formula; symmetry; system; functional; remark; result
Li2MnTeO6; R3; Nb substituting for Te, 1 in 4; SCAN+rVV10; -; "net spin moment of the cell 11 μB; largest spin moment on one atom 2.698 μB"
CsTiTe2; C2/c; neutral Te-on-Ti antisite defect, 32-site supercell; r2SCAN+D3(BJ); -; "net spin moment of the cell 4 μB; largest spin moment on one atom 0.960 μB"
Mg3ZnO4; P-43m; Cu substituting for Zn, 1 in 4; r²SCAN; -; "net spin moment of the cell 1 μB; largest spin moment on one atom 0.631 μB"
ordered In1.5Al0.5O3; R-3; Cd dopant on an Al site (site 1 of 2), substituted fraction x = 1/4; HSE; -; "net spin moment of the cell 1 μB; largest spin moment on one atom 0.110 μB"
Cu3PS4; Pmn21; Te substituting for Cu (site 1 of 2), 1 in 12; mBEEF; -; "net spin moment of the cell 0.999 μB; largest spin moment on one atom 0.344 μB"
Sc2CrSbO8; Cmmm; Ca substituting for Sc, 1 in 8; r2SCAN+rVV10; doubtful: the moment doesn't fit the electron count, so bands are partly filled on this k-mesh; "net spin moment of the cell 3.927 μB; largest spin moment on one atom 1.043 μB"
CsMnCl3; Pm-3m; neutral H interstitial, 30-atom cell; LDA; -; "net spin moment of the cell 1 μB; largest spin moment on one atom 4.672 μB"
BiSb3Se6; Cm; Si dopant on a Sb site (site 3 of 3), substituted fraction x = 1/9; r2SCAN+rVV10; -; "net spin moment of the cell 1 μB; largest spin moment on one atom 0.216 μB"
Ta2O5; Pmmn; Zr dopant on a Ta site, x_Zr = 25%; LDA; doubtful; "net spin moment of the cell 0.308 μB; largest spin moment on one atom 0.139 μB"
scheelite-type CaMoO4; I41/a; Ta dopant on a Mo site, substituted fraction x = 1/8; r2SCAN+D3(BJ)-ATM; -; "net spin moment of the cell 1 μB; largest spin moment on one atom 0.140 μB"
CdZrF6; Fm-3m; neutral Cd-on-Zr antisite, 32-atom cell; r2SCAN+D3(BJ); -; "net spin moment of the cell 2 μB; largest spin moment on one atom 0.322 μB"
ε-InSe; P-6m2; Fe substituting for Se (site 1 of 2), 25% Fe; rVV10; doubtful: the moment doesn't fit the electron count, so bands are partly filled on this k-mesh; "net spin moment of the cell 1.044 μB; largest spin moment on one atom 1.410 μB"
SrNiTeO6; P312; neutral H interstitial, 27-site supercell; optB86b-vdW; -; "net spin moment of the cell 1 μB; largest spin moment on one atom 0.689 μB"
NaBaIrH6; F-43m; Mn dopant on an Ir site, substituted fraction x = 1/4; HSE; -; "net spin moment of the cell 2 μB; largest spin moment on one atom 2.125 μB"
RuPd7; Fm-3m; Mo substituting for Ru, 1 in 4; LDA; doubtful: a missing or small moment may come from starting with too little spin, or none; "net spin moment of the cell 0.008 μB; largest spin moment on one atom 0.001 μB"
chalcopyrite MgSiAs2; I-42d; Cr dopant on a Si site, substituted fraction x = 1/16; r2SCAN+rVV10; -; "net spin moment of the cell 2 μB; largest spin moment on one atom 2.496 μB"
BeAl2SiN4; I-42m; Zn substituting for Al, 1 in 16; TASK; -; "net spin moment of the cell 0.994 μB; largest spin moment on one atom 0.123 μB"
LaTiNO2; P1; As substituting for O (site 6 of 8), 12.5% As; r²SCAN; doubtful: the moment doesn't fit the electron count, so bands are partly filled on this k-mesh; "net spin moment of the cell 0.879 μB; largest spin moment on one atom 0.358 μB"
K3F2Br; Immm; Te dopant on a Br site, substituted fraction x = 1/5; SOGGA; -; net spin moment of the cell 1 μB
Co2Ga2Sn; P-3m1; neutral Ga vacancy defect, 30-site supercell; r²SCAN; doubtful; "net spin moment of the cell 4.89 μB; largest spin moment on one atom 0.936 μB"
cryolite (Na3AlF6); -; Pb dopant on an Al site, substituted fraction x = 1/4; BEEF-vdW; -; "net spin moment of the cell 1.003 μB; largest spin moment on one atom 0.339 μB"
SrCu2B2O6; I4/mcm; Ge dopant on a B site, substituted fraction x = 1/8; GGA-PBEsol; "not the ground state; doubtful: two programs disagree under PBEsol"; net spin moment of the cell 8.995 μB
Sn2TiO4; P42/mbc; W dopant on a Sn site, substituted fraction x = 1/8; PBEsol+U; doubtful: the moment doesn't fit the electron count, so bands are partly filled on this k-mesh; "net spin moment of the cell 1.333 μB; largest spin moment on one atom 0.296 μB"
Sc2ZnSnN4; Pm; neutral N vacancy (next to 3 Sc and 1 Sn), 32-atom cell; LDA; doubtful: the moment doesn't fit the electron count, so bands are partly filled on this k-mesh; "net spin moment of the cell 0.778 μB; largest spin moment on one atom 0.119 μB"
LiLa2FeO6; R-3; Pd dopant on a Li site, substituted fraction x = 1/4; PBEsol+U; not the ground state; "net spin moment of the cell 15 μB; largest spin moment on one atom 3.334 μB"
CsSnGaF6; P1; neutral F vacancy defect (site 2 of 6), 27-site supercell; GGA-PBEsol; -; net spin moment of the cell 1 μB
Cs4Sb2O5; Cm; neutral Sb vacancy defect (site 2 of 2), 44-site supercell; TM; -; "net spin moment of the cell 2.999 μB; largest spin moment on one atom 0.706 μB"
ZrO2; P42/nmc; Zn dopant on a Zr site, substituted fraction x = 1/8; PBEsol+SOC; -; "net spin moment of the cell 1.997 μB; largest spin moment on one atom 0.201 μB; largest orbital moment on one atom, in size 0.011 μB"
RuAl2; I4/mmm; Ta dopant on a Ru site, substituted fraction x = 1/9; AM05; -; "net spin moment of the cell 0.940 μB; largest spin moment on one atom 0.274 μB"
MoCoGa; I4mm; neutral Ga vacancy defect, 27-site supercell; r²SCAN; doubtful; net spin moment of the cell 6.385 μB
Al6BAs7; R3m; neutral B vacancy defect, 56-site supercell; HSE; -; "net spin moment of the cell 1 μB; largest spin moment on one atom 0.074 μB"
ordered Rb0.5K1.5CuAs; Pm; Zn dopant on a Cu site, substituted fraction x = 1/8; r2SCAN+D3(BJ); doubtful; "net spin moment of the cell 0.000 μB; largest spin moment on one atom 0.000 μB"